| Formula | Symmetry | Case | Method | Remark | Result |
|---|---|---|---|---|---|
| CuHg2InTe4 | Cm, No. 8 | - | r²SCAN | - | lowest optical phonon at the zone centre (negative if imaginary) 19.66 cm⁻¹ |
| BaCoNiAs2 | I-4m2, No. 119 | - | LAK | - | density of states within about 0.2 eV of the Fermi level 0.545 states/eV per atom; spin polarisation near the Fermi level 22.13 %; largest spin moment on one atom 1.580 μB |
| TiNbNi | I4mm, No. 107 | - | vdW-DF3-opt2 | - | density of states within about 0.2 eV of the Fermi level 0.862 states/eV per atom; mean Fermi velocity 3.232 10⁵ m/s |
| AgIn2AsS2 | I-4m2, No. 119 | - | r²SCAN | doubtful: the gap is so narrow that the bands may be inverted | hole mass (harmonic mean over directions) 0.125 m_e |
| Al3Ga2Sb2As3 | Cm | +1% biaxial strain in the (001) plane | PET-OMAD-S (machine-learned potential) | - | energy relative to the unstrained cell 1.653 meV/atom; mean in-plane stress, positive in tension 1.029 GPa |
| K2HgSe2 | I4/mmm, No. 139 | - | PBEsol | - | hole mass (harmonic mean over directions) 0.936 m_e |
| alpha-BaZrP2O8 | C2/m, No. 12 | - | RS-DDH | - | calculated band gap 7.81 eV |
| Na2TlInF6 | R3 | - | r²SCAN | - | mean electron effective mass 0.80 electron masses |
| AuB | P4/nmm, No. 129 | same cell size and shape as IrB | HSE06 | - | calculated band gap 0.00 eV |
| Li2SrO2 | P-3m1, No. 164 | - | mTASK | - | calculated band gap 6.48 eV |
| Ti2MoAl | P42/mmc, No. 131 | - | r²SCAN | - | density of states within about 0.2 eV of the Fermi level 1.329 states/eV per atom |
| InGa3TlSb5 | R3m | - | PBEsol | - | formation energy -0.03 eV per atom |
| TaNbWRu3 | Pm, No. 6 | - | WC | - | calculated band gap 0.00 eV |
| Ta2W3Ti2 | R-3m, No. 166 | - | PBEsol | - | density of states within about 0.2 eV of the Fermi level 1.206 states/eV per atom; shear modulus (Hill average) 69.45 GPa; Young's modulus (Hill average) 188.5 GPa; elastic constant C11 316.6 GPa; elastic constant C12 161.9 GPa; elastic constant C13 174.9 GPa |
| Li2LaBiSeS3 | Pm, No. 6 | - | PBEsol | - | bulk modulus 42 GPa |
| RbCa2Cl5 | Immm, No. 71 | sheared by +2.4% between the [010] and [100] axes | LDA | without LO-TO splitting | highest zone-center phonon frequency 283 cm⁻¹ |